Simulation summary

[PBEsol+DMFT] VGaO2, (11-20)-cut slab, slab thickness of about 8 Å, surface indexed in the ordered cell: largest lasting moment of a d shell in the paramagnet = 0.524 μB, largest instantaneous moment of a d shell = 1.730 μB, mass enhancement of the quasiparticles = 1.566
[PBEsol+DMFT] MgFe3C (Pm-3m), neutral Mg vacancy, 35-atom cell: largest lasting moment of a d shell in the paramagnet = 1.162 μB, largest instantaneous moment of a d shell = 2.012 μB
[PBEsol+DMFT] V6Ge2P (No. 157): largest lasting moment of a d shell in the paramagnet = 0.300 μB, largest instantaneous moment of a d shell = 1.893 μB
[PBEsol+DMFT] Co2Al5 (No. 166), (11-20) face, slab thickness = 5.5 Å: largest lasting moment of a d shell in the paramagnet = 0.811 μB, largest instantaneous moment of a d shell = 1.509 μB, mass enhancement of the quasiparticles = 2.063
[PBEsol+DMFT] La2MnIr3P4 (No. 115), titanium substitutional on manganese, substituted fraction x = 1/4: largest lasting moment of a d shell in the paramagnet = 3.115 μB, largest instantaneous moment of a d shell = 3.362 μB
[PBEsol+DMFT] Mg3RhAg2, (101)-cut slab, ~9 Å thick, indexed on the ordered crystal's axes, outermost Ag replaced by Cd: largest lasting moment of a d shell in the paramagnet = 0.029 μB, largest instantaneous moment of a d shell = 0.916 μB, mass enhancement of the quasiparticles = 1.018
[PBEsol+DMFT] TaRh2 (No. 63), (0 0 1) face, slab thickness = 9.7 Å: largest lasting moment of a d shell in the paramagnet = 0.067 μB, largest instantaneous moment of a d shell = 1.259 μB, mass enhancement of the quasiparticles = 1.084
[PBEsol+DMFT] Ba2CuO3 (No. 71): largest lasting moment of a d shell in the paramagnet = 0.055 μB, largest instantaneous moment of a d shell = 0.688 μB
[PBEsol+DMFT] VFe2Zn3 (P4/mmm): largest lasting moment of a d shell in the paramagnet = 1.928 μB, largest instantaneous moment of a d shell = 2.351 μB
[PBEsol+DMFT] La3Co3Bi (No. 176), (0001) face, slab thickness = 6.3 Å: largest lasting moment of a d shell in the paramagnet = 0.198 μB, largest instantaneous moment of a d shell = 1.428 μB, mass enhancement of the quasiparticles = 1.286
[PBEsol+DMFT] CaNiAsN (No. 129): largest lasting moment of a d shell in the paramagnet = 0.033 μB, largest instantaneous moment of a d shell = 0.796 μB
[PBEsol+DMFT] Fe4CoGa (No. 123): largest lasting moment of a d shell in the paramagnet = 2.335 μB, largest instantaneous moment of a d shell = 2.641 μB